{"compound": "Zn6MgS6Se", "space_group": "R3m", "method": "DFT (r2SCAN)", "hole conductivity effective mass (directional harmonic mean) [m_0]": 0.470}
{"compound": "In3AlScYTe6", "space_group": "P1", "method": "DFT (r2SCAN)", "hole conductivity effective mass (directional harmonic mean) [m_0]": 0.553, "configurational energy relative to the ordered C2 structure containing 40% unlike pairs [meV atom⁻¹]": 5.947}